Calculated properties

- diamond cubic Si in Fd-3m, interstitial As, net spin 1 μB at charge 0 and 0 μB at charge -1: DD-r²SCAN configuration coordinate displacement ΔQ for the 0/-1 transition 5.54 amu^½ Å, largest atomic displacement between the 0 and -1 charge states 0.61 Å
- amorphous In₂O₃, In atom (bonded to 6 O at 2.11 to 2.56 Å), quenched structure 1, no defects: r²SCAN with semicore states (remark: such values missed their lab check, which had only other elements; a learned potential made the glass) indium-115 quadrupolar coupling C_Q -215 MHz
- niobium and nitrogen co-doped monoclinic HfO₂ (P21/c) with cation-site and anion-site dopant fractions of 6.25% and 3.12% respectively, σ = 0, single SQS configuration, Hf₃₀Nb₂O₆₂N₂: r²SCAN+rVV10 (remark: not checked against measurements) ΔE vs. Pca2_1 -52.7 meV per formula unit
- Mn–Fe pair (neutral atoms, isolated), state: lowest found, energy reference: free atoms: scalar-relativistic CCSD(T) (remark: not checked against measurements) interatomic potential energy U(r) at r = 0.6 Å 549.5 eV, interatomic potential energy U(r) at r = 0.7 Å 295.6 eV, interatomic potential energy U(r) at r = 0.8 Å 168.1 eV, interatomic potential energy U(r) at r = 0.9 Å 97.45 eV, interatomic potential energy U(r) at r = 1 Å 56.24 eV, interatomic potential energy U(r) at r = 1.1 Å 32.00 eV
- an isolated pair of neutral H and Ar atoms, lowest electronic state found, relative to the separate atoms: scalar-relativistic ωB97M-V (remark: not checked against measurements) interatomic potential energy U(r) at r = 0.6 Å 40.00 eV, interatomic potential energy U(r) at r = 0.7 Å 23.80 eV, interatomic potential energy U(r) at r = 0.8 Å 14.82 eV, interatomic potential energy U(r) at r = 0.9 Å 9.781 eV, interatomic potential energy U(r) at r = 1 Å 6.814 eV, interatomic potential energy U(r) at r = 1.1 Å 4.957 eV
- BeSe in F-43m, (111) nanotwin three interplanar spacings thick, two interfaces together, periodic repeat of 54 Å: TASK on r²SCAN geometries (remark: not checked against measurements; a shift away from the gap comes only from the repetition) theoretical band-gap shrinkage -0.030 eV, VBM shift relative to the perfect crystal 0.012 eV, ΔEc relative to the perfect crystal (positive = higher in energy) 0.043 eV
- Ba–W pair (neutral atoms, isolated), lowest electronic state found, unrestricted calculation: scalar-relativistic Hartree-Fock (remark: unlike r2SCAN's) net number of unpaired spins at a separation of 1.8 Å 4, net number of unpaired spins at a separation of 2 Å 4, net number of unpaired spins at a separation of 2.4 Å 6, net number of unpaired spins at a separation of 2.6 Å 6
- wurtzite ZnO in P63mc, Si on Zn's site next to a vacancy of Zn, charge +2, spin 1, about Cs symmetry, nucleus: Zn with 4 O at 1.94 to 2.00 Å, 2.0 Å from the atom with the most spin, mean of 2 alike, the higher in isotropic coupling's size of 2 such: r²SCAN on HSE06 geometries (remark: the isotropic part lacks core polarization) ⁶⁷Zn Fermi contact parameter a -10.8 MHz, axial component (A∥ − A_iso)/2 of the ⁶⁷Zn hyperfine tensor -1.32 MHz
- (0001) surface of GaN with hydrogen coverage outside the reaction site and a single silicon atom in the nearest like top-layer position not bonded to that site, reaction CH3* + H* → CH4(g) (recombinative desorption) at two neighbouring top atoms (Ga-CH3 and Ga-H), H-covered to 0.75 monolayer, 1.05 nm² periodic surface cell: RPBE//r²SCAN+rVV10 (remark: r2SCAN+rVV10 missed its lab check on barriers) Ea 2.52 eV, reverse activation energy from the adsorbed products 0.70 eV
- W in Pm-3n, neutral vacancy (VW): PBEsol on r²SCAN geometries (remark: not checked against measurements) defect formation energy, ΔEf 3.75 eV
- hexagonal GaN, Mg–vacancy complex (MgGa–VN), charge 0, atom: Mg with 3 N at 2.00 Å, part of the defect: DFT-r2SCAN (remark: the vacancy's electrons may be shared out unevenly) net Bader charge on Mg in the ground state 1.60 e
- gas-phase reaction BMe2Cl → BMeCl + Me: a collision-limit estimate on ωB97M-V//PBE0-D3(BJ) (remark: not checked against measurements) log10 of the upper-bound first-order rate constant (s⁻¹) in the high-pressure limit at 200 °C -30.3, log10 of the upper-bound first-order rate constant (s⁻¹) in the high-pressure limit at 300 °C -21.7, log10 of the upper-bound first-order rate constant (s⁻¹) in the high-pressure limit at 400 °C -15.6